{"compound": "amorphous oxide with a metal composition of In:Ga:Zn = 1:2:1", "system": "In atom (bonded to 6 O; to 5 O without the defect; 3.86 Å from the defect) at interstitial H (charge -1; as a hydroxyl; nearest metals Ga at 2.4 Å, Ga at 2.5 Å, In at 3.1 Å, Ga at 3.3 Å and Ga at 3.3 Å)", "method": "r2SCAN meta-GGA", "remark": "not checked against measurements; a learned potential made the glass; metals trap two of the electrons, and in HSE06 such forms are almost never as stable as charge +1; includes a lasting rearrangement of the glass; without the cell's charged background, about 0.2 eV higher per unit of positive charge; with the core hole its sign may differ", "initial-state In 1s binding-energy shift (relative to its element's mean in the defect-free film) [eV]": -0.25, "initial-state In 1s binding-energy shift (relative to the same atom without the defect) [eV]": -0.39}
{"compound": "amorphous oxide with a metal composition of In:Ga:Zn = 1:1:2", "system": "In atom (bonded to 6 O; 3.63 Å from the defect) at an O vacancy holding one H (charge +1; as H on metal; the missing O was bonded to 1 Ga and 2 Zn; nearest metals Ga at 1.9 Å, Zn at 1.9 Å, Zn at 2.5 Å, Ga at 3.3 Å and Zn at 3.4 Å)", "method": "r2SCAN meta-GGA", "remark": "not checked against measurements; a learned potential made the glass; without the cell's charged background, about 0.2 eV higher per unit of positive charge; with the core hole its sign may differ", "initial-state In 1s binding-energy shift (relative to its element's mean in the defect-free film) [eV]": -0.17, "initial-state In 1s binding-energy shift (relative to the same atom without the defect) [eV]": 0.03}
{"compound": "amorphous oxide with a metal composition of In:Ga:Zn = 5:1:6", "system": "In atom (bonded to 5 O; 2.31 Å from the defect) at an O vacancy (charge +2; the missing O was bonded to 1 In and 3 Zn; nearest metals Zn at 2.2 Å, In at 2.3 Å, Zn at 2.3 Å, Zn at 2.9 Å and Zn at 3.7 Å)", "method": "r2SCAN meta-GGA", "remark": "not checked against measurements; a learned potential made the glass; includes a lasting rearrangement of the glass; without the cell's charged background, about 0.2 eV higher per unit of positive charge; with the core hole its sign may differ", "initial-state In 1s binding-energy shift (relative to its element's mean in the defect-free film) [eV]": 0.45, "initial-state In 1s binding-energy shift (relative to the same atom without the defect) [eV]": -0.09}
{"compound": "amorphous ternary oxide containing indium and zinc in a mole ratio of 5 to 1", "system": "In atom (bonded to 6 O; 3.29 Å from the defect) at interstitial H (charge -1; as H on metal; nearest metals In at 1.9 Å, In at 2.0 Å, In at 2.8 Å, Zn at 3.0 Å and In at 3.2 Å)", "method": "r2SCAN meta-GGA", "remark": "not checked against measurements; a learned potential made the glass; usually not the lowest form at this charge; includes a lasting rearrangement of the glass; without the cell's charged background, about 0.2 eV higher per unit of positive charge; with the core hole its sign may differ", "initial-state In 1s binding-energy shift (relative to its element's mean in the defect-free film) [eV]": -0.50, "initial-state In 1s binding-energy shift (relative to the same atom without the defect) [eV]": -0.13}
{"compound": "amorphous ternary oxide containing indium and gallium in a mole ratio of 1 to 5", "system": "In atom (bonded to 5 O; 3.82 Å from the defect) at interstitial H (charge -1; as H on metal; nearest metals In at 1.8 Å, In at 2.0 Å, Ga at 2.8 Å, Ga at 2.8 Å and In at 3.2 Å)", "method": "r2SCAN meta-GGA", "remark": "not checked against measurements; a learned potential made the glass; usually not the lowest form at this charge; includes a lasting rearrangement of the glass; without the cell's charged background, about 0.2 eV higher per unit of positive charge; with the core hole its sign may differ", "initial-state In 1s binding-energy shift (relative to its element's mean in the defect-free film) [eV]": 0.34, "initial-state In 1s binding-energy shift (relative to the same atom without the defect) [eV]": -0.07}
{"compound": "amorphous ternary oxide containing indium and gallium in a mole ratio of 2 to 1", "system": "In atom (bonded to 6 O; 3.99 Å from the defect) at interstitial H (charge +1; as a hydroxyl; nearest metals In at 2.3 Å, In at 2.5 Å, In at 2.8 Å, In at 2.8 Å and In at 2.8 Å)", "method": "r2SCAN meta-GGA", "remark": "not checked against measurements; a learned potential made the glass; without the cell's charged background, about 0.2 eV higher per unit of positive charge; with the core hole its sign may differ", "initial-state In 1s binding-energy shift (relative to its element's mean in the defect-free film) [eV]": -0.08, "initial-state In 1s binding-energy shift (relative to the same atom without the defect) [eV]": 0.01}
{"compound": "amorphous ternary oxide containing indium and zinc in a mole ratio of 1 to 2", "system": "In atom (bonded to 5 O; to 6 O without the defect; 2.61 Å from the defect) at an O vacancy (charge 0; the missing O was bonded to 2 In and 2 Zn; nearest metals In at 1.7 Å, Zn at 2.1 Å, Zn at 2.4 Å, In at 2.6 Å and Zn at 3.2 Å)", "method": "r2SCAN meta-GGA", "remark": "not checked against measurements; a learned potential made the glass; it may ionize in a larger cell; with the core hole its sign may differ", "initial-state In 1s binding-energy shift (relative to its element's mean in the defect-free film) [eV]": -0.12, "initial-state In 1s binding-energy shift (relative to the same atom without the defect) [eV]": 0.23}
{"compound": "amorphous ternary oxide containing indium and zinc in a mole ratio of 2 to 1", "system": "In atom (bonded to 4 O and 1 H; to 5 O without the defect; 2.03 Å from the defect) at an O vacancy holding one H (charge +1; as H on metal; the missing O was bonded to 3 In and 1 Zn; nearest metals In at 2.1 Å, Zn at 2.4 Å, In at 2.6 Å, In at 2.7 Å and In at 3.0 Å)", "method": "r2SCAN meta-GGA", "remark": "not checked against measurements; a learned potential made the glass; includes a lasting rearrangement of the glass; without the cell's charged background, about 0.2 eV higher per unit of positive charge; with the core hole its sign may differ", "initial-state In 1s binding-energy shift (relative to its element's mean in the defect-free film) [eV]": 0.12, "initial-state In 1s binding-energy shift (relative to the same atom without the defect) [eV]": 0.42}